DFT results

Compound	Case	Method	Remark	Mean initial-state Zn 1s BE shift of the 49 atoms with 4 O nearest neighbors (vs. the overall Zn mean) [eV]	Mean initial-state Zn 1s BE shift of the 3 atoms with 5 O nearest neighbors (vs. the overall Zn mean) [eV]
amorphous In-Zn-O with In:Zn = 1:3	54 Zn atoms, pristine, quenched model 6	r²SCAN	not checked against measurements; a learned potential made the glass	-0.04	0.06